rev-vdW-DF2 run on reaction Ti(CH3)2Cp2* + H* → Ti(CH3)Cp2* + CH4* on Si-terminated C54-TiSi2(111) finished: Ti-C distance in the transition state (breaking bond) = 2.47 Å, C-H distance in the transition state (forming bond) = 1.59 Å, magnitude of the transition state's imaginary frequency (rigid slab) = 1016 cm-1, net Bader charge on the adsorbate in the transition state = -0.03 e, zero-point correction to the forward barrier = -0.02 eV
rev-vdW-DF2 run on reaction Ti(C2H4)CpCl2* → TiCpCl2* + C2H4* on Al-terminated Al3Ti(110) finished: Ti-C distance in the transition state (breaking bond) = 3.01 Å, magnitude of the transition state's imaginary frequency (rigid slab) = 52 cm-1, net Bader charge on the adsorbate in the transition state = -0.67 e, zero-point correction to the forward barrier = 0.08 eV